| crystal | space group | system | functional | remark | result |
|---|---|---|---|---|---|
| Cu | Fm-3m | Mg_Cu-H_i pair, 108-site supercell | PBEsol on rescaled r²SCAN geometries | not checked against measurements | E_b of the most stable configuration found (E_b > 0 for attraction) 0.012 eV |
| Al | Fm-3m | Si_Al-N_i pair, 108-site supercell, 1.78 Å apart, sharing no host neighbours, N beside 3 Al | PBEsol on rescaled r²SCAN geometries | not checked against measurements; takes r2SCAN's k-mesh correction, which is too large for this functional | binding energy (positive for attraction) -0.086 eV |